First-principles data

- solution-phase binding step F⁻ + [MoF<sub>4</sub>(H<sub>2</sub>O)<sub>2</sub>]⁻ ⇄ [MoF<sub>5</sub>(H<sub>2</sub>O)]²⁻ + H<sub>2</sub>O (solvent: water): r2SCAN-D4/SMD//B3LYP-D4 with 12 explicit outer waters (remark: the same calculation in ωB97M-V/SMD missed its lab check; the method's mean absolute error on like measurements is 1.9 log units) decadic logarithm of the complexation constant at 25 °C -3.0
- clean Ru(0001) surface, reaction APTES → C9H22NO3Si* + H* (by C-H scission; APTES = (3-aminopropyl)triethoxysilane), supercell area 1.01 nm², p<sub>gas</sub> = 10 Pa: transition-state theory on r2SCAN+rVV10 (remark: this method missed its lab check on sticking probabilities; crowded by its periodic images; with estimated vibrations) log10 of the net turnover frequency in s⁻¹ at 150 °C, neglecting competing reactions 4.2, log10 of the net turnover frequency in s⁻¹ at 250 °C, neglecting competing reactions 4.2, log10 of the net turnover frequency in s⁻¹ at 350 °C, neglecting competing reactions 4.2, log10 of the net turnover frequency in s⁻¹ at 450 °C, neglecting competing reactions 4.1
- amorphous In-Ga-Zn-O (In:Ga:Zn = 2:1:1), O atom (bonded to 3 In and 1 Zn; to 3 In without the defect; 3.76 Å from the defect) at an O vacancy (charge +2; the missing O was bonded to 2 In and 1 Ga; nearest metals In at 2.3 Å, Ga at 2.4 Å, In at 2.4 Å, In at 2.7 Å and Ga at 3.5 Å): r²SCAN (remark: not checked against measurements; a learned potential made the glass; includes a lasting rearrangement of the glass; without the cell's charged background, about 0.2 eV higher per unit of positive charge; with the core hole its sign may differ) initial-state O 1s binding energy relative to the average for oxygen in the defect-free film 0.01 eV, O 1s binding energy shift in the initial-state approximation, relative to the same atom without the defect 0.11 eV
- Si(001)-2×1 with all other surface sites capped by Cl, band of the Si-Se stretch of SeH bonded to Si (mixed with the motion of the slab's own bonds; one mode per cell) at the reacting site after the step H2Se(g) → SeH* + H* (at the two atoms of one dimer (bare Si and bare Si)), cell area 2.4 nm²: PBEsol (remark: not checked against measurements; the product may have lower forms) absolute IR intensity A per cell (E-field perpendicular to the surface) 4.7 km/mol
- intermediate structure of parallel bilayer MoS<sub>2</sub> halfway between the AbA BcB and AbA CaC configurations, under 2 GPa of vertical compressive stress, atomic planes lettered upward, capitals mark anions: optB86b-vdW (remark: not checked against measurements; sensitive to the choice of valence shells) ΔH relative to AbA BcB 27.33 meV per unit cell, interlayer separation measured between the facing planes of atoms 2.944 Å
- amorphous HfO<sub>2</sub> with 6.7 OH/nm², (1,3-cyclohexadiene)(p-cymene)ruthenium adsorbed, 1.19 nm² supercell: HSE06-D3(BJ)//r2SCAN+rVV10 (remark: not checked against measurements; one patch of a glass that a learned potential made) adsorption energy for molecular (undissociated) adsorption, negative if favourable -1.77 eV
- Al(Me-amd)(C<sub>2</sub>H<sub>5</sub>)(ads) → Al(C<sub>2</sub>H<sub>5</sub>)(ads) + Me-amd(ads) on Al<sub>3</sub>Sc(111) (Al/Sc-terminated), Me-amd: N,N'-dimethylacetamidinate: r2SCAN+rVV10//rev-vdW-DF2 (remark: the same calculation in rev-vdW-DF2 missed its lab check; DFT didn't follow the whole path) activation barrier relative to the adsorbed reactant 0.39 eV
- wurtzite-structure ZnO containing 8.33 at.% lithium and 8.33 at.% gallium relative to total cations, zero stress, single Zn<sub>40</sub>Li<sub>4</sub>Ga<sub>4</sub>O<sub>48</sub> SQS, homogeneous polarization switching via the nonpolar h-BN-like phase: LDA (remark: not checked against measurements) ferroelectric switching barrier 82.7 meV per formula unit, E<sub>reversed</sub> − E<sub>initial</sub> (dopants fixed in place) 0.3 meV per formula unit, P<sub>s</sub> along c (ΔP/2) 87.5 μC cm⁻²
- non-crystalline InGaZnO<sub>4</sub>, Ga atom (neighbours O at 1.82, 1.83, 1.87 and 1.89 Å; nearest metal Ga at 2.97 Å), quenched sample no. 4, free of defects: LAK ΔSCF on r2SCAN geometries (remark: not checked against measurements; a learned potential made the glass) Ga 2p core-level binding energy shift relative to the Ga average in the defect-free film -0.09 eV
- polar orthorhombic (Pca21) HfO2 with Ti on 6.25% of the cation sites, (111) film at +3% biaxial strain, one quasi-random Hf30Ti2O64 cell: r2SCAN+rVV10 (remark: not checked against measurements; linear only in small fields) average low-frequency dielectric constant at constant strain 29.6, clamped out-of-plane dielectric constant of the film (static) 27.6, static dielectric constant along the long a axis at fixed strain 21.4, static relative permittivity ε<sub>r</sub> along the b axis at constant strain 31.6, static dielectric constant along the polar c axis at fixed strain 35.7
- ferroelectric Pca2_1 Hf<sub>0.5</sub>Zr<sub>0.5</sub>O<sub>2</sub>(111) film sandwiched between Ru(0001) electrodes under short-circuit conditions, 6 cation planes thick, ordered alloy, hcp Ru strained to fit the film, abrupt single-domain model, polarization counted from cubic fluorite, with 1/4 O added for each outermost cation at its top interface, polarized toward the top interface, at the interface that the polarization points away from: r2SCAN+rVV10 (remark: not checked against measurements) surface density of contacts between the film's O and the electrode's Ru 11.0 per nm², closest O(film)···Ru(electrode) contact 1.98 Å, interatomic distance averaged over O(film)···Ru(electrode) contacts 2.18 Å, surface density of contacts between the film's Zr and the electrode's Ru 17.7 per nm², closest Zr(film)···Ru(electrode) contact 2.96 Å, interatomic distance averaged over Zr(film)···Ru(electrode) contacts 3.45 Å
- reaction O2* → 2 O* on Al-terminated RuAl(100) precovered with 16.7 O per nm², surface cell area 1.07 nm²: r2SCAN+rVV10//rev-vdW-DF2 (remark: the same calculation in rev-vdW-DF2 missed its lab check on clean surfaces' barriers; the layer has a lower arrangement that the search missed; the barrier may be too high, as the path starts above the reactants' lowest state; the surface itself rearranges; counts from the reactant's rearranged layer; the top may be too high, as its layer is in a higher form than the reactant's; no saddle was found on the path; the clean surface's value is doubtful) shift in the gas-referenced energy maximum of the proposed path relative to the clean surface 0.53 eV